First-principles data

HSE06 gives oxygen interstitial (O_i) in low-density amorphous InGaZnO₄, density 5.53 g/cc (EF at the CBM, referenced to ½O₂) (remark: a learned potential made the glass; not checked against measurements, and a related check on crystals missed) a root-mean-square deviation of the formation energy from its site average, charge 0 of 0.26 eV and a root-mean-square deviation of the formation energy from its site average, charge -2 of 0.42 eV.